Calculated properties

| Compound | Symmetry | Case | Method | Remark | Result |
|---|---|---|---|---|---|
| CsCl-type PdLi | Pm-3m, No. 221 | r2SCAN structure | DFT (PBEsol) | - | product ρλ of resistivity and mean free path (constant mean free path) 9.34 ×10⁻¹⁶ Ω m² |
| Al2Ca3Si2 | Immm, No. 71 | r2SCAN structure, axes a < b < c | HSE06 hybrid DFT | - | product ρλ of resistivity and mean free path (constant mean free path, along a) 23.2 ×10⁻¹⁶ Ω m²; product ρλ of resistivity and mean free path (constant mean free path, along b) 30.0 ×10⁻¹⁶ Ω m²; product ρλ of resistivity and mean free path (constant mean free path, along c) 266 ×10⁻¹⁶ Ω m²; product ρλ of resistivity and mean free path (constant mean free path, from the conductivity's mean over directions) 37.4 ×10⁻¹⁶ Ω m² |
| antiperovskite Ti3InC | Pm-3m | r2SCAN structure | HSE06 hybrid DFT | - | product ρλ of resistivity and mean free path (constant mean free path) 16.9 ×10⁻¹⁶ Ω m² |
| InAu3 | Pmmn, No. 59 | r2SCAN structure, axes a < c < b | r2SCAN with spin–orbit coupling | - | product ρλ of resistivity and mean free path (constant mean free path, along a) 8.68 ×10⁻¹⁶ Ω m²; product ρλ of resistivity and mean free path (constant mean free path, along b) 10.0 ×10⁻¹⁶ Ω m²; product ρλ of resistivity and mean free path (constant mean free path, along c) 11.2 ×10⁻¹⁶ Ω m²; product ρλ of resistivity and mean free path (constant mean free path, from the conductivity's mean over directions) 9.85 ×10⁻¹⁶ Ω m² |
| PtScSi | Pnma, No. 62 | r2SCAN structure, axes b < a < c | r2SCAN with spin–orbit coupling | - | product ρλ of resistivity and mean free path (constant mean free path, along a) 30.1 ×10⁻¹⁶ Ω m²; product ρλ of resistivity and mean free path (constant mean free path, along b) 10.0 ×10⁻¹⁶ Ω m²; product ρλ of resistivity and mean free path (constant mean free path, along c) 40.8 ×10⁻¹⁶ Ω m²; product ρλ of resistivity and mean free path (constant mean free path, from the conductivity's mean over directions) 19.1 ×10⁻¹⁶ Ω m² |
| D023-ZrGa3 | I4/mmm | r2SCAN structure | LAK | - | product ρλ of resistivity and mean free path (constant mean free path, along a) 15.4 ×10⁻¹⁶ Ω m²; product ρλ of resistivity and mean free path (constant mean free path, along c) 32.6 ×10⁻¹⁶ Ω m²; product ρλ of resistivity and mean free path (constant mean free path, from the conductivity's mean over directions) 18.7 ×10⁻¹⁶ Ω m² |
| SnAuLi2 | F-43m, No. 216 | r2SCAN structure | r2SCAN with spin–orbit coupling | - | product ρλ of resistivity and mean free path (constant mean free path) 12.4 ×10⁻¹⁶ Ω m² |
| shandite-type Sn2Ni3S2 | R-3m, No. 166 | r2SCAN structure | LAK | - | product ρλ of resistivity and mean free path (constant mean free path, along a) 15.7 ×10⁻¹⁶ Ω m²; product ρλ of resistivity and mean free path (constant mean free path, along c) 30.6 ×10⁻¹⁶ Ω m²; product ρλ of resistivity and mean free path (constant mean free path, from the conductivity's mean over directions) 18.7 ×10⁻¹⁶ Ω m² |
| TlPt5Si | P4/mmm, No. 123 | r2SCAN structure | r2SCAN meta-GGA | - | product ρλ of resistivity and mean free path (constant mean free path, along a) 13.0 ×10⁻¹⁶ Ω m²; product ρλ of resistivity and mean free path (constant mean free path, along c) 17.3 ×10⁻¹⁶ Ω m²; product ρλ of resistivity and mean free path (constant mean free path, from the conductivity's mean over directions) 14.2 ×10⁻¹⁶ Ω m² |
| beta1-Cu3Al | Fm-3m | r2SCAN structure | HSE06 hybrid DFT | the lattice has imaginary phonons at 295 K in one or more functionals | product ρλ of resistivity and mean free path (constant mean free path) 7.10 ×10⁻¹⁶ Ω m² |
| L21 SnCuRh2 | - | - | TASK | not checked against measurements | product ρλ of resistivity and mean free path (constant mean free path) 13.7 ×10⁻¹⁶ Ω m² |
| Pt2LaB2C | I4/mmm, No. 139 | r2SCAN structure | DFT (PBEsol) | - | product ρλ of resistivity and mean free path (constant mean free path, along a) 13.9 ×10⁻¹⁶ Ω m²; product ρλ of resistivity and mean free path (constant mean free path, along c) 10.8 ×10⁻¹⁶ Ω m²; product ρλ of resistivity and mean free path (constant mean free path, from the conductivity's mean over directions) 12.7 ×10⁻¹⁶ Ω m² |
| Sn3Mg5K2 | I4/mmm, No. 139 | r2SCAN structure | r2SCAN with spin–orbit coupling | - | product ρλ of resistivity and mean free path (constant mean free path, along a) 77.0 ×10⁻¹⁶ Ω m²; product ρλ of resistivity and mean free path (constant mean free path, along c) 871 ×10⁻¹⁶ Ω m²; product ρλ of resistivity and mean free path (constant mean free path, from the conductivity's mean over directions) 111 ×10⁻¹⁶ Ω m² |
| A15 PtNb3 | - | r2SCAN structure | DFT (PBEsol) | the lattice has imaginary phonons at 295 K in one or more functionals | product ρλ of resistivity and mean free path (constant mean free path) 13.7 ×10⁻¹⁶ Ω m² |
| Pd2Y3 | R-3, No. 148 | r2SCAN structure | DFT (PBEsol) | a lower, magnetic state may exist | product ρλ of resistivity and mean free path (constant mean free path, along a) 29.6 ×10⁻¹⁶ Ω m²; product ρλ of resistivity and mean free path (constant mean free path, along c) 22.1 ×10⁻¹⁶ Ω m²; product ρλ of resistivity and mean free path (constant mean free path, from the conductivity's mean over directions) 26.6 ×10⁻¹⁶ Ω m² |
| PdNbSi | Pnma, No. 62 | r2SCAN structure, axes b < a < c | LAK | - | product ρλ of resistivity and mean free path (constant mean free path, along a) 18.1 ×10⁻¹⁶ Ω m²; product ρλ of resistivity and mean free path (constant mean free path, along b) 21.1 ×10⁻¹⁶ Ω m²; product ρλ of resistivity and mean free path (constant mean free path, along c) 17.3 ×10⁻¹⁶ Ω m²; product ρλ of resistivity and mean free path (constant mean free path, from the conductivity's mean over directions) 18.7 ×10⁻¹⁶ Ω m² |
| LuPd2Si | Pnma | r2SCAN structure, axes c < b < a | DFT (PBEsol) | - | product ρλ of resistivity and mean free path (constant mean free path, along a) 34.3 ×10⁻¹⁶ Ω m²; product ρλ of resistivity and mean free path (constant mean free path, along b) 18.6 ×10⁻¹⁶ Ω m²; product ρλ of resistivity and mean free path (constant mean free path, along c) 43.4 ×10⁻¹⁶ Ω m²; product ρλ of resistivity and mean free path (constant mean free path, from the conductivity's mean over directions) 28.3 ×10⁻¹⁶ Ω m² |
| Pt2LaSi2 | P4/nmm, No. 129 | r2SCAN structure | HSE06 hybrid DFT | - | product ρλ of resistivity and mean free path (constant mean free path, along a) 10.1 ×10⁻¹⁶ Ω m²; product ρλ of resistivity and mean free path (constant mean free path, along c) 38.2 ×10⁻¹⁶ Ω m²; product ρλ of resistivity and mean free path (constant mean free path, from the conductivity's mean over directions) 13.3 ×10⁻¹⁶ Ω m² |
| Bi8Pt5I3 | C2/m, No. 12 | r2SCAN structure, axes b < c < a | HSE06 hybrid DFT | without dispersion, so weakly bound layers or chains may lie too far apart | product ρλ of resistivity and mean free path (constant mean free path, from the conductivity's mean over directions) 51.0 ×10⁻¹⁶ Ω m² |
| SrRu2P2 | I4/mmm | r2SCAN structure | r2SCAN meta-GGA | - | product ρλ of resistivity and mean free path (constant mean free path, along a) 19.0 ×10⁻¹⁶ Ω m²; product ρλ of resistivity and mean free path (constant mean free path, along c) 23.9 ×10⁻¹⁶ Ω m²; product ρλ of resistivity and mean free path (constant mean free path, from the conductivity's mean over directions) 20.4 ×10⁻¹⁶ Ω m² |
| TiSb2 | I4/mcm | r2SCAN structure | LAK | - | product ρλ of resistivity and mean free path (constant mean free path, along a) 77.6 ×10⁻¹⁶ Ω m²; product ρλ of resistivity and mean free path (constant mean free path, along c) 60.9 ×10⁻¹⁶ Ω m²; product ρλ of resistivity and mean free path (constant mean free path, from the conductivity's mean over directions) 71.1 ×10⁻¹⁶ Ω m² |
| Re2C | P63/mmc | - | RPBE | not checked against measurements | product ρλ of resistivity and mean free path (constant mean free path, along a) 16.2 ×10⁻¹⁶ Ω m²; product ρλ of resistivity and mean free path (constant mean free path, along c) 6.79 ×10⁻¹⁶ Ω m²; product ρλ of resistivity and mean free path (constant mean free path, averaged over directions) 11.1 ×10⁻¹⁶ Ω m² |
| RhZrGe | Pnma, No. 62 | r2SCAN structure, axes b < a < c | DFT (PBEsol) | - | product ρλ of resistivity and mean free path (constant mean free path, along a) 23.2 ×10⁻¹⁶ Ω m²; product ρλ of resistivity and mean free path (constant mean free path, along b) 15.2 ×10⁻¹⁶ Ω m²; product ρλ of resistivity and mean free path (constant mean free path, along c) 14.4 ×10⁻¹⁶ Ω m²; product ρλ of resistivity and mean free path (constant mean free path, from the conductivity's mean over directions) 16.8 ×10⁻¹⁶ Ω m² |
| body-centered cubic Hg | - | r2SCAN structure | DFT (PBEsol) | the lattice has imaginary phonons at 295 K in one or more functionals | product ρλ of resistivity and mean free path (constant mean free path) 20.9 ×10⁻¹⁶ Ω m² |
| Re2Sc5C7 | Cmmm, No. 65 | r2SCAN structure, axes c < a < b | HSE06 hybrid DFT | - | product ρλ of resistivity and mean free path (constant mean free path, along a) 16.5 ×10⁻¹⁶ Ω m²; product ρλ of resistivity and mean free path (constant mean free path, along b) 143 ×10⁻¹⁶ Ω m²; product ρλ of resistivity and mean free path (constant mean free path, along c) 26.4 ×10⁻¹⁶ Ω m²; product ρλ of resistivity and mean free path (constant mean free path, from the conductivity's mean over directions) 28.4 ×10⁻¹⁶ Ω m² |
| LiRhGa2 | Fm-3m | r2SCAN structure | DFT (PBEsol) | - | product ρλ of resistivity and mean free path (constant mean free path) 7.98 ×10⁻¹⁶ Ω m² |
| InPtLi2 | F-43m, No. 216 | r2SCAN structure | LAK | - | product ρλ of resistivity and mean free path (constant mean free path) 9.44 ×10⁻¹⁶ Ω m² |
| Rh2As | Fm-3m, No. 225 | - | TASK | not checked against measurements | product ρλ of resistivity and mean free path (constant mean free path) 10.3 ×10⁻¹⁶ Ω m² |
| SrPdTl2 | Cmcm | r2SCAN structure, axes a < c < b | HSE06 hybrid DFT | - | product ρλ of resistivity and mean free path (constant mean free path, along a) 13.5 ×10⁻¹⁶ Ω m²; product ρλ of resistivity and mean free path (constant mean free path, along b) 18.5 ×10⁻¹⁶ Ω m²; product ρλ of resistivity and mean free path (constant mean free path, along c) 16.8 ×10⁻¹⁶ Ω m²; product ρλ of resistivity and mean free path (constant mean free path, from the conductivity's mean over directions) 16.0 ×10⁻¹⁶ Ω m² |
| GaMg2Li | Fm-3m, No. 225 | r2SCAN structure | HSE06 hybrid DFT | - | product ρλ of resistivity and mean free path (constant mean free path) 24.6 ×10⁻¹⁶ Ω m² |
| ScRhSi | Pnma | r2SCAN structure, axes b < a < c | r2SCAN with spin–orbit coupling | - | product ρλ of resistivity and mean free path (constant mean free path, along a) 35.4 ×10⁻¹⁶ Ω m²; product ρλ of resistivity and mean free path (constant mean free path, along b) 18.8 ×10⁻¹⁶ Ω m²; product ρλ of resistivity and mean free path (constant mean free path, along c) 28.0 ×10⁻¹⁶ Ω m²; product ρλ of resistivity and mean free path (constant mean free path, from the conductivity's mean over directions) 25.6 ×10⁻¹⁶ Ω m² |
| Pt4Lu3 | R-3, No. 148 | r2SCAN structure | LAK | - | product ρλ of resistivity and mean free path (constant mean free path, along a) 25.8 ×10⁻¹⁶ Ω m²; product ρλ of resistivity and mean free path (constant mean free path, along c) 22.7 ×10⁻¹⁶ Ω m²; product ρλ of resistivity and mean free path (constant mean free path, from the conductivity's mean over directions) 24.7 ×10⁻¹⁶ Ω m² |